Computed values

| compound | functional | remark | ΔH‡ (298 K), one step, relative to separated reactants [kJ/mol] |
|---|---|---|---|
| gas-phase reaction MoEt6 + H2O → MoEt5(OH) + C2H6 | ωB97M(2)//PBE0-D3(BJ) | not checked against measurements; the barrier from the reactants' complex may be much higher | 67.6 |